First-principles data

We ran rev-vdW-DF2 on the reaction TiCpCl* → TiCl* + (Cp)* on Si-terminated C49-TiSi2(021) (axes a < c < b) (remark: the barrier may be far too high, as the path may not begin at the reactant's lowest pose; DFT didn't follow the whole path) and found that its Ti–C distance in the transition state, breaking bond is 3.35 Å, its ν_imag of the transition state (magnitude, slab frozen) is 24 1/cm, its q_Bader(ads) at the TS is 0.31 e and its zero-point energy contribution to the forward activation barrier is -0.08 eV.

We ran transition-state theory on ωB97M-V//r2SCAN+rVV10 on the reaction N-H* + AlHMe2 → N-AlMe2* + H2 (AlHMe2 = hydridodimethylaluminium) on a-Si₃N₄ with 4.3 NH₂/nm² and 4.3 NH/nm² (surface cell area 1.16 nm², p = 10 Pa) (remark: r2SCAN+rVV10 missed its lab check on sticking probabilities; a higher saddle may lie on the way; its edge-sharing tetrahedra may be unusually reactive; one patch of a glass that a learned potential made; the slab has a lower form) and found that its E_a(from adsorbed state, 250 °C) in the Arrhenius rate law is 0.86 eV, its decadic logarithm of the rate coefficient in s⁻¹ for reaction out of the adsorbed state at 250 °C is 4.8, its log10 of the back-reaction rate constant in s⁻¹ at 250 °C is 9.4 and its log10 γ (γ = reaction probability per collision) at 250 °C is 0.0.

We ran ωB97M-V/SMD//B3LYP-D4 on the aqueous cleavage of the Y-O bond of YCl2(H2O)-OY(OH)2(H2O) (a cluster model of Y2O3) by HF2⁻ (3 further explicit waters, etchant at 1 mol/L, a path on which the metal first binds the new group) (remark: this method missed its lab check; the metal has fewer neighbors than in many solids, so may react far more easily than its film; the metal may hold too few waters; ωB97M-V's barriers on metals are below measured ones; forms with a further bridge, which can be much lower, were left out) and found that its gas-phase electronic energy component of the Gibbs free energy of activation at 25 °C is 3.8 kJ mol⁻¹, its continuum solvation contribution to the Gibbs energy of activation at 25 °C is 50.9 kJ mol⁻¹, its ZPE correction to the activation free energy at 25 °C is -2.2 kJ mol⁻¹, its thermal enthalpy term in the activation free energy at 25 °C is -1.6 kJ mol⁻¹ and its −TΔS contribution to ΔG‡ at 25 °C is 1.4 kJ mol⁻¹.

When LuB2C2 in P4/mbm (r2SCAN structure) is calculated with LAK, the mean Fermi velocity v_F is 8.84 ×10⁵ m/s.

When a Ga atom (neighbours O at 1.83, 1.84, 1.86 and 1.88 Å; nearest metal In at 2.99 Å; 5.71 Å from the defect) at interstitial H (charge 0; as a hydroxyl; nearest metals Ga at 2.4 Å, Ga at 2.6 Å, In at 2.7 Å, In at 2.8 Å and Ga at 2.8 Å) in amorphous ternary oxide containing indium and gallium in a mole ratio of 1 to 1 is calculated with r²SCAN (remark: not checked against measurements; a learned potential made the glass; this method's Ga and In couplings were 30 to 70% too small in two measured radicals; the isotropic part lacks core polarization; this form is never the stable one in HSE06), the isotropic hyperfine coupling a_iso of gallium-69 is 50.1 MHz, the ⁶⁹Ga principal hyperfine coupling (smallest in magnitude) is 47.6 MHz, the intermediate-magnitude principal value of the ⁶⁹Ga hyperfine tensor is 47.7 MHz and the largest-magnitude principal component of the gallium-69 hyperfine interaction is 55.0 MHz.

We ran r2SCAN+rVV10 on NiCp2 adsorbed on fluorinated monoclinic HfO2(-111), with 18.3 F per nm² (adsorbed as the whole molecule, 0.76 per square nanometre) (remark: the surface is metastable, as it has a lower form; a bond of the surface opens) and found that its Bader charge on the adsorbate (net, positive for electron loss) is 0.12 e, its adsorption-induced vacuum level shift is -0.48 eV and its absolute value of the Hirshfeld magnetic moment on the adsorbate is 1.92 μ_B.

When SiH₃ adsorbed on the Si/Ti termination of Ti₅Si₃(0001) is calculated with rev-vdW-DF2 (remark: the program warned about an electronic state), the Bader charge on the adsorbate (net) is -0.71 e, the ΔΦ_ads at an area of 1.44 nm² per adsorbate is 0.02 eV and the largest harmonic frequency of the adsorbed species is 2110 1/cm.

We ran r2SCAN + a Boltzmann size-effect model on MnP-type nickel monosilicide ((100)-oriented single crystal, current in the (100) plane at 90° to [010], completely diffuse boundary scattering at the surfaces) (remark: not checked against measurements; its bulk resistivity comes from a calculation that missed its lab check) and found that its resistivity at 295 K for a film thickness of 5 nm is 16.6 μΩ cm, its resistivity at 295 K for a film thickness of 10 nm is 13.5 μΩ cm and its resistivity at 295 K for a film thickness of 20 nm is 11.7 μΩ cm.

We ran ωB97M-V/SMD//B3LYP-D4 on the transition state in the aqueous cleavage of the Si-C bond of Si(OH)3-CH2SiH3 (a cluster model of SiC or SiCO) by water (2 further explicit waters, in pure water, direct path with no adduct; at this point: Si-O forms, Si-C breaks and H transfer) and found that its bond order (Wiberg) of the Si–C linkage to the departing fragment is 0.17, its charge of the central Si in Knizia's intrinsic atomic orbital scheme is 1.91 e, its q_IAO(leaving C) is -1.23 e and its WBI of the forming Si–O bond is 0.67.

When gaseous OsF3 (name: osmium trifluoride) is calculated with binary-encounter-Bethe (BEB) theory on Hartree-Fock orbitals with an ωB97M-V threshold (remark: not checked against measurements; Hartree-Fock's electronic state may differ from DFT's), the total electron-impact ionization cross section Q_ion(12 eV) is 0.0663 Å², the total electron-impact ionization cross section Q_ion(15 eV) is 0.313 Å², the total electron-impact ionization cross section Q_ion(20 eV) is 1.12 Å², the total electron-impact ionization cross section Q_ion(30 eV) is 3.33 Å², the total electron-impact ionization cross section Q_ion(50 eV) is 5.63 Å² and the total electron-impact ionization cross section Q_ion(70 eV) is 6.59 Å².

We ran LAK on r2SCAN geometries on an O atom (bonded to 2 In and 2 Ga; 2.76 Å from the defect) at an O vacancy (charge 0; the missing O was bonded to 1 In, 1 Ga and 1 Zn; nearest metals Ga at 1.8 Å, In at 2.1 Å, Zn at 2.4 Å, Ga at 2.8 Å and Ga at 3.2 Å) in amorphous-phase InGaZnO₄ (remark: such values missed their lab check; a learned potential made the glass; it may ionize in a larger cell) and found that its ¹⁷O QCC (C_Q) is 2.60 MHz.

When a Zn atom (bonded to 4 O; 3.85 Å from the defect) at an O vacancy (charge 0; the missing O was bonded to 2 Ga and 2 Zn; nearest metals Ga at 1.4 Å, Ga at 1.6 Å, Zn at 2.1 Å, Zn at 2.5 Å and Zn at 3.3 Å) in amorphous In-Ga-Zn oxide (In:Ga:Zn = 1:3:6) is calculated with r²SCAN (remark: not checked against measurements; a learned potential made the glass; with the core hole its sign may differ), the Zn 1s XPS binding energy shift (initial-state approximation) referenced to the mean of all Zn sites in the defect-free film is -0.05 eV and the Zn 1s binding energy shift in the initial-state approximation, relative to the same atom without the defect is 0.02 eV.

When the gas-phase dissociative ionization e⁻ + GaBr3(OMe2) → GaBr2(OMe2) + Br⁺ + 2 e⁻ is calculated with PBE0-D3(BJ)//ωB97X-D3(BJ) (remark: not checked against measurements), the thermochemical reaction threshold ΔE(0 K) is 15.47 eV.

We ran HSE06 (partly with r2SCAN force constants) + T-matrix and Boltzmann transport on Si-site Mg (Mg(Si)) in 4H-silicon carbide in P6₃mc (4H, Si(k) site, q = -2, free-carrier scattering neglected, directionally averaged) (remark: the same calculation in r2SCAN missed its lab check on dopants that give free carriers; the defect's scattering is probably a little low) and found that its defect concentration at which κ_latt(300 K) is 10% below its defect-free value is 1.5e+19 cm⁻³ and its defect concentration at which κ_latt(300 K) is 50% below its defect-free value is 3.2e+20 cm⁻³.

When a peroxo defect of charge +2 arising from hole self-trapping in noncrystalline Ga-Zn oxide (Ga:Zn molar ratio 1:1) (in the few-Å vicinity of a VBM O atom, initially threefold coordinated by Zn (1.90, 1.91, 1.93 Å)) is calculated with HSE06 (remark: a learned potential made the glass; not checked against measurements, and a related check on crystals missed; one site in one model), the (0/+2) transition level below the conduction band is 2.22 eV and the (0/+2) transition level above the valence band is 0.75 eV.

We ran RPBE//rev-vdW-DF2 on the reaction CH₂CCH* + O* → CH₂CC* + OH* on the Ir(211) surface (remark: not checked against measurements) and found that its ΔE of reaction with adsorbates at infinite separation is -0.18 eV.

We ran ωB97X-D3(BJ) on the gas-phase oxidative addition RhCp + H2O → RhHCp(OH) and found that its O···H distance for the cleaved bond in the product is 2.42 Å, its Mayer bond order of the broken O-H bond in the product is 0.03, its r(Rh–O) for the bond formed in the product is 1.90 Å, its product Mayer bond order for the newly created Rh–O bond is 0.91, its r(Rh–H) for the bond formed in the product is 1.57 Å and its product Mayer bond order for the newly created Rh–H bond is 0.92.

We ran r2SCAN+rVV10 on the reaction SiHCl3(g) → SiHCl2* + Cl* (dissociative adsorption) at two neighbouring rebonded atoms at a step's foot (bare Si and bare Si) on otherwise H-passivated Si(001)-2×1 surface with rebonded SB steps (slab model with a 4.73 nm² lateral cell) and found that its Si-Si bond length of the newly formed bond in the product is 2.34 Å and its length of the newly formed Cl-Si bond in the product is 2.08 Å.

We ran ωB97M-V/SMD//B3LYP-D4 on the aqueous cleavage of the Si-Si bond of Si(AsH2)(SiH3)(OH)-SiH3 (a cluster model of silicon with arsenic) by HF (microsolvated by 3 extra waters, 1 mol/L etchant, associative route) (remark: this method missed its lab check; the change with temperature is unreliable) and found that its Gibbs energy of activation at 80 °C taken as the largest increase from the reactants or any preceding minimum is 104.6 kJ mol⁻¹ and its log10(k_Eyring/s⁻¹) per bond at 80 °C with 1 mol/L etchant is -2.6.

When the gas-phase dissociative ionization e⁻ + Hf(NH2)(NMe2)3 → Hf(NH2)(NMe2)2 + NMe2⁺ + 2 e⁻ is calculated with B2GP-PLYP-D3(BJ)//ωB97X-D3(BJ) (remark: not checked against measurements; a ground state's spin is unsure; the ion is taken intact, though it has a lower isomer), the thermochemical reaction threshold ΔE(0 K) is 12.96 eV.

When gaseous SiEtF2 (name: ethyldifluorosilicon) is calculated with CCSD(T)//ωB97X-D3(BJ) (remark: not checked against measurements), the ionisation energy (vertical) is 8.71 eV, the adiabatic ionization potential is 7.50 eV, the vertical EA is 0.97 eV and the VDE of the anion is 2.23 eV.

When the reaction C4H12NSi* + H2O → C4H13NSi + OH* at a full inhibitor layer of bis(dimethylamino)dimethylsilane (bound by SiMe2(NMe2)2 → SiC4H12N* + C2H6N*; 1.3 per nm²) on bare tungsten(110) (1.48 nm² of surface per supercell) is calculated with optB88-vdW//r2SCAN+rVV10 (remark: r2SCAN+rVV10 missed its lab check on layers' densities and losses; the products lie above the transition state), the activation barrier from the adsorbed state is 0.26 eV and the E_TS − E(separated reactants) is 0.07 eV.

When bis(cyclopentadienyl)dihydridomolybdenum adsorbed on a full inhibitor layer of acetic acid (bound by AcOH → C2H3O2* + ½ H2; 5.6 per nm²), less one molecule per cell, on TiN(100) (clean surface) (1.78 nm² of surface per supercell) is calculated with transition-state theory on rev-vdW-DF2//r2SCAN+rVV10 (remark: not checked against measurements; with estimated vibrations), the Arrhenius activation energy of molecular desorption at 250 °C is 0.88 eV, the log10 of the rate constant for non-dissociative desorption in s⁻¹ at 150 °C is 6.5, the log10 of the rate constant for non-dissociative desorption in s⁻¹ at 250 °C is 8.5 and the log10 of the rate constant for non-dissociative desorption in s⁻¹ at 350 °C is 9.9.

When a two-atom system of uncharged Sr and Cs in free space (lowest state found, φ defined by V(r) = (Z_1Z_2e²/4πε_0r)φ(r)) is calculated with scalar-relativistic r2SCAN (remark: not checked against measurements), the φ(r = 3.75 Å) is 2.69e-05, the φ(r = 4 Å) is 1.48e-06 and the φ(r = 4.4 Å) is -2.52e-05.